Calculated properties

| Crystal | Symmetry | Case | Functional | Remark | Result |
|---|---|---|---|---|---|
| bixbyite-structure In2O3(111) fluorinated to 3.4 F per nm² | - | reaction In* + 3 F* + 3 H2O(g) → In vacancy + In(OH)3(g) + 3 HF(g) at a top In atom (originally bonded to 3 O and 3 F), surface unit cell of 1.78 nm² | HSE06-D3(BJ)//r²SCAN+rVV10 | r2SCAN+rVV10 missed its lab check on which materials etch | overall reaction energy per atom removed 6.97 eV |
| (111) surface of copper, initially bare, with 27.3 hydrogen atoms added per square nanometer | - | recoil ejection of Cu from the surface, surface-normal outward recoil, Cu with 9 Cu-Cu / 4 Cu-H bonds to the surface, 0.98 Å below the topmost atom, lateral cell 0.66 nm², 0 K | r²SCAN molecular dynamics | not checked against measurements | outward translational energy of desorbed CuH2 (estimated, 7.042 eV recoil) 1.71 eV |
| w-AlN | - | Mo substituting for Al (Mo_Al), M_tot = 4 μ_B at q = -1, M_tot = 5 μ_B at q = -2 | DFT (r2SCAN) | such values missed their lab check | PL band width W(0 K) for hole capture by the -2 state 0.46 eV |
| α-Al2O3 (0001), clean surface | - | reaction Al* + 3 HCl(g) + PEt3(g) → Al vacancy holding 3 H + AlCl3(PEt3)(g) at a top Al atom (originally bonded to 3 O), surface unit cell of 1.37 nm² | HSE06-D3(BJ)//r²SCAN+rVV10 | not checked against measurements | overall reaction energy per atom removed -3.06 eV |
| IrAl (CsCl prototype), Σ3 (111)[1-10] symmetric tilt grain boundary, Ta on Al site | - | preferred segregation site, areal solute density 1/0.62 nm⁻² | DFT (r2SCAN) | - | nearest Ir neighbor distance of the Ta solute 2.75 Å; nearest Al neighbor distance of the Ta solute 3.15 Å; net atomic charge of the Ta solute (Bader) 1.68 e; Voronoi volume V_V of solute Ta 17.4 Å^3 |
| (2×1) dimer reconstruction of silicon (100) bearing one chemisorbed hydrogen atom on each dimer atom | - | reaction Si-H* + SiMe3(NHSiMe3) → Si-NHSiMe3* + SiHMe3 (ligand's swap with surface hydrogen), 1.18 nm² surface cell | HSE06-D3(BJ)//r²SCAN+rVV10 with a ωB97M-V cluster correction | not checked against measurements | adsorption energy prior to reaction (negative values indicate binding) -0.61 eV; overall reaction energy ΔE (isolated reactants → isolated products) -0.10 eV; energy change on going from infinitely separated reactants to surface-bound products, before any desorb -0.55 eV; desorption energy of the gaseous byproduct 0.46 eV |
| in-plane diffusion of Ti in the Σ3 (112)/[1-10] symmetric tilt GB of BCC Mo | - | - | DFT (r2SCAN) | this method missed its lab check | segregation energy, E_seg, with respect to the most stable bulk site in Mo (negative for attraction) 0.12 eV |
| the reaction Al(dmap)Cl* → AlCl* + dmap* on Al-terminated Ni2Al3(10-11) | - | dmap: 1-dimethylamino-2-propoxide | rev-vdW-DF2 | DFT didn't follow the whole path | r(Al···O) of the scissile bond in the transition structure 2.55 Å; magnitude of the imaginary vibrational wavenumber at the saddle point, slab kept rigid 141 cm⁻¹; change in forward activation energy on including zero-point energy -0.04 eV |
| clean Rh(111) | - | surface Rh atom (bonded to 9 Rh, and to N of the adsorbate; 0.1 Å above the adsorbate-free surface's top heavy atom; one of 2 alike) beside the adsorbed product of the step SiMe3* → SiMe2* + Me* (earlier: SiMe3(NMe2) dissociates at its bond to NMe2), adsorbate coverage of 1.01 per nm² | r²SCAN on r²SCAN+rVV10 geometries | the product may have lower forms | Rh Bader charge (ground state) 0.14 e; QTAIM charge of Rh in the presence of the core hole, including the hole's charge 0.01 e |
| the reaction Ni(PF3)2* → Ni(PF3)* + PF3* on Al-terminated NiAl(100) | - | - | r²SCAN+rVV10//rev-vdW-DF2 | the same calculation in rev-vdW-DF2 missed its lab check; the barrier may be far too high, as the top wasn't joined to the reactant; no saddle, as the path falls straight to the products | maximum energy along the proposed reaction path, relative to the adsorbed reactant 0.81 eV |
| beta-Si3N4 | P63/m | complex of Al substituting for Si and a Si-on-N antisite defect (Al_Si–Si_N), N site type: 3 × Si at mean 1.74 Å, spin polarization 1 μB at q = -1 and 0 μB at q = -2 | HISS | one charge is never the lowest (negative U); the pair isn't bound at some charges | total mass-weighted distortion ΔQ (-1/-2) 3.83 amu^½ Å; largest single-atom relaxation between charge states -1 and -2 0.57 Å |
| thermal atomic layer deposition of nickel on Ni(111) from nickel acetylacetonate (Ni(acac)2) and HCHO | - | doses: 10 Pa for 2 s then 100 Pa for 10 s, with 5 s purges, acac: acetylacetonate | a mean-field microkinetic model on RPBE//rev-vdW-DF2 (worse than guessing on published processes) | this model missed its lab check; the model has no sink for the precursor's carbon, so any that stays limits growth; no growth of Ni; that may be false, as this functional puts deposition too far uphill | net Ni growth per cycle at 200 °C 0.00 atoms/nm²; net Ni growth per cycle at 300 °C 0.00 atoms/nm²; net Ni growth per cycle at 400 °C 0.00 atoms/nm² |
| co-substituted orthorhombic HfO2 (space group Pbcn, No. 60) with 3.12% Sc occupancy of the cation sites and 1.56% H occupancy of the anion sites | - | stress-free, Hf31ScO63H SQS supercell, one configuration | r²SCAN+rVV10 | - | average AIM (Bader) charge of Sc 2.12 e; average AIM (Bader) charge of Hf 2.74 e; average AIM (Bader) charge of O -1.37 e; average AIM (Bader) charge of H -0.67 e |
| baddeleyite (ZrO2) | - | Mn substituting for Zr (Mn_Zr), M_tot = 4 μ_B at q = -1, M_tot = 5 μ_B at q = -2 | DD-r²SCAN | - | total mass-weighted distortion ΔQ (-1/-2) 2.79 amu^½ Å; largest single-atom relaxation between charge states -1 and -2 0.25 Å |
| reaction SiI3OC(CH3)(CHC(CH3)(O))* → acac* + SiI3* on Ni/Si-terminated NiSi(010) (axes b < a < c) | - | acac: acetylacetonate | optB88-vdW//rev-vdW-DF2 | the same calculation in rev-vdW-DF2 missed its lab check; it probably has a faster way to split; only an estimate, as no saddle converged | E_TS relative to the gas-phase reactant -2.77 eV |
| diamond:Sn (Fd-3m host, 0.781% Sn occupancy of the C sites, 1.4×10²¹ dopants per cm³) | - | without spin-orbit coupling, periodic arrangement of neutral dopant atoms, undoped bulk r2SCAN cell dimensions | DFT (r2SCAN) | not checked against measurements | free carriers per dopant in the host bands 0.00 |
| amorphous Ga-Zn-O with Ga:Zn = 1:1 | - | O atom (bonded to 1 Ga and 3 Zn; 3.20 Å from the defect) at an O vacancy holding one H (charge +1; as H on metal; the missing O was bonded to 2 Ga and 1 Zn; nearest metals Ga at 1.8 Å, Zn at 2.0 Å, Ga at 3.1 Å, Ga at 3.5 Å and Zn at 3.6 Å) | HSE06 on r²SCAN geometries | such values missed their lab check; a learned potential made the glass; the sign means little, as η is near 1 | electric quadrupole coupling constant C_Q of the O-17 nucleus 3.90 MHz |
| (101) face of α-cristobalite (SiO2) bearing 4.9 single silanols (≡Si–OH) per square nanometre | - | reaction O-AlMe2* + H2 → O-AlHMe* + CH4 (co-reactant's ligand exchange; following O-H* + AlMe3 → O-AlMe2* + CH4; the grafted Al is bonded to one O and one OH of the surface), 1.63 nm² surface cell | HSE06-D3(BJ)//r²SCAN+rVV10 | not checked against measurements | adsorption energy prior to reaction (negative values indicate binding) -0.07 eV; overall reaction energy ΔE (isolated reactants → isolated products) -0.24 eV; reaction energy ΔE at the best site sampled, with reactants and products at infinite separation -0.36 eV; energy change on going from infinitely separated reactants to surface-bound products, before any desorb 0.24 eV |
| gas-phase ion-pair formation e⁻ + VH(NHMe)3 → V(NHMe)3⁺ + H⁻ + e⁻ | - | - | PBE0-D3(BJ)//ωB97X-D3(BJ) | not checked against measurements | E_th (thermochemical, 0 K) 7.92 eV |
| Sn at the coincidence interface of Ru(0001) with bcc Ta(110) | - | one solute atom per 0.76 nm², matched at 6:5 surface cells, rotated by 19.5°, Ta strained by 0.2% and -1.8% | RPBE | the same calculation in r2SCAN missed its lab check; an idealized interface, with no sites tried inside the Ta; the conductor would break within itself first | solute-induced change in the work of separation per solute atom in the Rice-Wang model, solute on the Ta side after fracture (negative = embrittling) -1.26 eV |
| VSi2 | P6222 | He migration by the interstitial mechanism, in the slowest direction, within the (001) plane | RPBE + harmonic transition-state theory on rescaled r²SCAN geometries and vibrations | not checked against measurements; rough, as the barrier is comparable to kT; most of the impurity would be trapped at vacancies, so a measured diffusivity would be lower; reaching this path from the most stable site may cost more | common logarithm of the diffusion constant in m² s⁻¹ at 100 °C -10.8; common logarithm of the diffusion constant in m² s⁻¹ at 400 °C -9.1; common logarithm of the diffusion constant in m² s⁻¹ at 800 °C -8.4; diffusion E_a (local Arrhenius slope, 400 °C) 0.27 eV; base-10 logarithm of the Arrhenius prefactor for diffusion in m²/s at 400 °C -7.1 |
| cubic Mg3CdTe4 | P-43m | Au in an interstitial position (Au_i), ordered compound, μ_i set to the pure elements | rev-vdW-DF2 with HSE06 band edges | a lower state may be missing; not checked against measurements | E_form (E_F at midgap) 1.11 eV; favored charge state for the Fermi level at the gap center 1 e |
| bare β-Ga2O3(010) | - | ordered monolayer of the alcohol C12H26O (R-OH → RO* + H*, R = dodecyl, H* on a surface anion), 1.46 molecules per nm², 1 per cell | rev-vdW-DF2 | this kind of calculation missed its lab check; such changes were mostly too negative; includes a rearrangement of the surface | coating-induced vacuum level shift without band bending -0.14 eV |
| gaseous CoCp(C2Me2) | - | name: (2-butyne)(cyclopentadienyl)cobalt | G0W0@ωB97X-D3(BJ)//ωB97X-D3(BJ) | not checked against measurements; a ground state's spin is unsure | ionisation energy of occupied level 1, counted from the highest, degenerate levels grouped 7.3 eV; ionisation energy of occupied level 2, counted from the highest, degenerate levels grouped 7.7 eV; ionisation energy of occupied level 3, counted from the highest, degenerate levels grouped 7.7 eV; ionisation energy of occupied level 4, counted from the highest, degenerate levels grouped 7.9 eV; ionisation energy of occupied level 5, counted from the highest, degenerate levels grouped 8.4 eV; ionisation energy of occupied level 6, counted from the highest, degenerate levels grouped 8.6 eV |